Calculated properties

r²SCAN run on intermetallic Zr2Mo3Ir (P63/mmc) finished: main component Vzz of the EFG tensor at Zr = -1.55 ×10²¹ V/m², η of the EFG at Zr = 0.00, Zr quadrupolar coupling constant CQ (absolute value) = 6.58 MHz, highest ν_NQR(Zr) = 1.97 MHz, main component Vzz of the EFG tensor at Mo = -7.63 ×10²¹ V/m², η of the EFG at Mo = 0.10
r²SCAN run on Cu2InS3 (copper indium sulfide) (Fdd2) finished: electronic DOS at the Fermi energy = 0.45 per eV per atom
r²SCAN run on Mn3RuN (manganese ruthenium nitride) (Pmmm) finished: main component Vzz of the EFG tensor at Ru = 3.89 ×10²¹ V/m², η of the EFG at Ru = 0.77, Ru quadrupolar coupling constant CQ (absolute value) = 43.2 MHz, highest ν_NQR(Ru) = 11.9 MHz, main component Vzz of the EFG tensor at N = 0.28 ×10²¹ V/m², η of the EFG at N = 0.30
r²SCAN+rVV10 run on OsOCl3 (P42/mnm) finished: main component Vzz of the EFG tensor at O = 4.60 ×10²¹ V/m², η of the EFG at O = 0.13, O quadrupolar coupling constant CQ (absolute value) = 2.85 MHz, highest ν_NQR(O) = 0.851 MHz